r²SCAN predicts that uranium tin oxide (USnO) in No. 129 has an unsigned on-site spin magnetic moment (U, w/ SOC) of 1.97 Bohr magnetons and a total spin magnetic moment with spin-orbit coupling of 2.57 μB per formula unit.

r2SCAN+rVV10 gives TlAgScCl6 in C2 an unsigned on-site spin magnetic moment (Ag, w/ SOC) of 0.36 Bohr magnetons.

r²SCAN gives magnesium cobalt ruthenium antimonide (Mg2CoRuSb2) in No. 72 an unsigned on-site spin magnetic moment (Co, w/ SOC) of 0.92 Bohr magnetons.

r2SCAN+U gives nickel gold gallium oxide (NiAu2GaO4) in No. 164 an unsigned on-site spin magnetic moment (Ni, w/ SOC) of 1.46 Bohr magnetons.

r²SCAN gives vanadium palladium telluride (VPd6Te) in No. 123 an unsigned on-site spin magnetic moment (V, w/ SOC) of 1.80 Bohr magnetons.

r²SCAN predicts that intermetallic Co2IrAl4 in No. 166 has an unsigned on-site spin magnetic moment (Co, w/ SOC) of 0.53 Bohr magnetons.

r²SCAN gives ordered TiTa0.5Nb2.5 in No. 139 an unsigned on-site spin magnetic moment (Ti, w/ SOC) of 0.53 Bohr magnetons.

r2SCAN+rVV10 gives Cs2TlRuI6 in R-3 an unsigned on-site spin magnetic moment (Ru, w/ SOC) of 0.82 Bohr magnetons.

r²SCAN predicts that intermetallic MoFe4Pt5 in No. 123 has an unsigned on-site spin magnetic moment (Fe, w/ SOC) of 3.28 Bohr magnetons.

r²SCAN gives manganese palladium antimonide (MnPd9Sb2) in No. 123 an unsigned on-site spin magnetic moment (Mn, w/ SOC) of 4.27 Bohr magnetons.

r2SCAN+U predicts that barium copper rhenium oxide (Ba4CuRe2O12) in No. 12 has an unsigned on-site spin magnetic moment (Cu, w/ SOC) of 0.73 Bohr magnetons and a total spin magnetic moment with spin-orbit coupling of 1.00 μB per formula unit.

r2SCAN+U+rVV10 predicts that bismuth chromium oxide (BiCrO4) in No. 14 has an unsigned on-site spin magnetic moment (Cr, w/ SOC) of 0.78 Bohr magnetons and a total spin magnetic moment with spin-orbit coupling of 0.99 μB per formula unit.

r²SCAN gives MnIr2 in Pnma an unsigned on-site spin magnetic moment (Mn, w/ SOC) of 3.38 Bohr magnetons and an unsigned on-site spin magnetic moment (Ir, w/ SOC) of 0.14 Bohr magnetons.

r²SCAN gives LaZrSn in P4/nmm an unsigned on-site spin magnetic moment (La, w/ SOC) of 0.19 Bohr magnetons, an unsigned on-site spin magnetic moment (Zr, w/ SOC) of 0.60 Bohr magnetons and a total spin magnetic moment with spin-orbit coupling of 0.37 μB per formula unit.

r2SCAN+U predicts that LiTl2PuF6 in Pmmn has an unsigned on-site spin magnetic moment (Pu, w/ SOC) of 4.17 Bohr magnetons and a total spin magnetic moment with spin-orbit coupling of 4.86 μB per formula unit.

r2SCAN+U+rVV10 gives potassium thallium chromium iodide (K2TlCrI6) in No. 148 an unsigned on-site spin magnetic moment (Cr, w/ SOC) of 3.26 Bohr magnetons.

r²SCAN predicts that FePt2Cu in R-3m has an unsigned on-site spin magnetic moment (Fe, w/ SOC) of 3.19 Bohr magnetons, an unsigned on-site spin magnetic moment (Pt, w/ SOC) of 0.21 Bohr magnetons and a total spin magnetic moment with spin-orbit coupling of 3.52 μB per formula unit.

r²SCAN gives intermetallic NiPdPtCu in No. 99 an unsigned on-site spin magnetic moment (Ni, w/ SOC) of 1.05 Bohr magnetons, an unsigned on-site spin magnetic moment (Pd, w/ SOC) of 0.24 Bohr magnetons, an unsigned on-site spin magnetic moment (Pt, w/ SOC) of 0.28 Bohr magnetons and a total spin magnetic moment with spin-orbit coupling of 1.51 μB per formula unit.

r²SCAN gives cesium neptunium osmium oxide (CsNpOsO6) in No. 74 an unsigned on-site spin magnetic moment (Np, w/ SOC) of 0.96 Bohr magnetons, an unsigned on-site spin magnetic moment (Os, w/ SOC) of 0.91 Bohr magnetons and a total spin magnetic moment with spin-orbit coupling of 0.07 μB per formula unit.

r2SCAN+rVV10 gives Tl2NbBr4F2 in I4/mmm an unsigned on-site spin magnetic moment (Nb, w/ SOC) of 0.39 Bohr magnetons.

r²SCAN gives Am2O2Cl in No. 164 an unsigned on-site spin magnetic moment (Am, w/ SOC) of 5.53 Bohr magnetons and a total spin magnetic moment with spin-orbit coupling of 12.68 μB per formula unit.

r²SCAN predicts that intermetallic MnPt5Cu2 in No. 139 has an unsigned on-site spin magnetic moment (Mn, w/ SOC) of 4.06 Bohr magnetons and a total spin magnetic moment with spin-orbit coupling of 5.24 μB per formula unit.

r2SCAN+rVV10 predicts that Na3Sr2EuBiP2 in No. 38 has an unsigned on-site spin magnetic moment (Eu, w/ SOC) of 6.89 Bohr magnetons and a total spin magnetic moment with spin-orbit coupling of 6.98 μB per formula unit.

r²SCAN gives hafnium nickel copper antimonide (Hf4NiCuSb2) in No. 6 an unsigned on-site spin magnetic moment (Ni, w/ SOC) of 0.18 Bohr magnetons.